{"formula": "Ti2GaSb3", "sg": "No. 115", "xc": "DFT (PBEsol)", "B_0 [GPa]": 102}
{"formula": "Li5InF8", "sg": "No. 119", "xc": "BLYP", "remark": "doubtful: it includes the strain energy of another functional's geometry", "heat of formation [eV atom⁻¹]": -2.91}
{"formula": "BaSrZn2O4", "sg": "No. 31", "xc": "vdW-DF-cx", "electron effective mass m* [m_e]": 0.31}
{"formula": "Sb2As2TeSe5", "sg": "No. 8", "xc": "r2SCAN+D3(BJ)", "directionally averaged hole effective mass (harmonic mean) [m_e]": 0.253, "ω_max(Γ) of the simulation cell [cm⁻¹]": 241.5, "mixing energy relative to SbAsTe3 and SbAsSe3 in the C2/m structure [meV per atom]": 9.364}
{"formula": "LaYAuZn", "sg": "F-43m", "xc": "DFT (PBEsol)", "heat of formation [eV atom⁻¹]": -0.52}
{"formula": "Mg3CdSSeTe2", "sg": "No. 8", "xc": "DFT (r2SCAN)", "electron effective mass m* [m_e]": 0.23}
{"formula": "ScGaAl2N4", "sg": "P3m1", "case": "at 3 GPa", "xc": "DFT (r2SCAN)", "lowest ω_opt(Γ) (< 0 if imaginary) [cm⁻¹]": 112.6, "mean phonon thermal conductivity κ_ph at a temperature of 300 K [W/m·K]": 76.50, "basal-plane (⊥ c) lattice thermal conductivity at room temperature [W/m·K]": 97.75, "c-axis κ_lat at room temperature [W/m·K]": 34.00, "directionally averaged lattice thermal conductivity at room temperature without isotope scattering [W/m·K]": 78.37}
{"formula": "CaAg2In", "sg": "Fm-3m", "case": "at 3 GPa", "xc": "N12-SX", "N(E) within ~0.2 eV of E_F [states/eV per atom]": 0.332, "mean magnitude of the group velocity on the Fermi surface [10⁵ m/s]": 9.919}
{"formula": "TiW5Si4", "sg": "No. 123", "xc": "optB88-vdW", "remark": "doubtful: it includes the strain energy of another functional's geometry", "heat of formation [eV atom⁻¹]": 0.18}
{"formula": "Mg2GaSi", "sg": "No. 38", "case": "uniaxially strained by -1.5% along [100]", "xc": "SevenNet-l3i5 (machine-learned potential)", "V/N [Å^3/atom]": 19.5}
{"formula": "YTiHfIr2", "sg": "I-4m2", "xc": "PET-OMat-S (machine-learned potential)", "remark": "without LO-TO splitting", "ω_max(Γ) [cm⁻¹]": 254}
{"formula": "HfZr2Ru3", "sg": "P4/mmm", "case": "-3% uniaxial strain along [001]", "xc": "DFT (PBEsol)", "V/N [Å^3/atom]": 16.5}
{"formula": "Fr2MoCuI6", "sg": "No. 225", "case": "pressure: 1.5 GPa", "xc": "hybrid DFT (HSE06)", "remark": "not the ground state", "lattice parameter along the a axis [Å]": 11.35, "ρ [g cm⁻³]": 6.213, "mean nearest-neighbour distance [Å]": 3.053, "shortest Cu–neighbor distance in the first coordination shell [Å]": 2.869, "longest Cu–neighbour distance in the first coordination sphere [Å]": 2.869, "ΔV/V [%]": -5.848}
{"formula": "LaPt2As2", "sg": "No. 139", "xc": "AM05", "heat of formation [eV atom⁻¹]": -0.85}
{"formula": "ScPdAgZn", "sg": "No. 216", "xc": "mBEEF", "heat of formation [eV atom⁻¹]": -0.56}
{"formula": "Cd3Hg2S5", "sg": "No. 119", "xc": "DFT (r2SCAN)", "theoretical lowest direct bandgap [eV]": 0.778}
{"formula": "CoMn", "sg": "No. 221", "xc": "LAK", "net spin moment [μB per atom]": 2.54}
{"formula": "K2LiYI6", "sg": "No. 146", "xc": "hybrid DFT (HSE06)", "theoretical band gap [eV]": 4.37}
{"formula": "CsInBr2", "sg": "R-3m", "case": "+2.25% biaxial strain in the (0001) plane", "xc": "DFT (r2SCAN)", "lattice strain Δd/d_0 of the (0001) planes [%]": -3.650}
{"formula": "Hg2Be4S3Se3", "sg": "No. 156", "xc": "hybrid DFT (HSE06)", "lowest ω_opt(Γ) (< 0 if imaginary) [cm⁻¹]": 26.91}
{"formula": "TiAlSe", "sg": "No. 129", "case": "constrained to the ZrAlSe lattice", "xc": "optPBE-vdW", "N(E) within ~0.2 eV of E_F [states/eV per atom]": 0.761}
{"formula": "GeSn2", "sg": "P3m1", "case": "+4.5% uniaxial strain along [0001]", "xc": "DFT (r2SCAN)", "average transverse strain [%]": -0.922}
{"formula": "Mg2STe", "sg": "No. 160", "case": "+4.5% (0001) biaxial strain", "xc": "DFT (r2SCAN)", "V/N [Å^3/atom]": 29.4}
{"formula": "SrCa2P2", "sg": "P-3m1", "xc": "DFT (PBEsol)", "ω_max(Γ) of the simulation cell [cm⁻¹]": 267.5}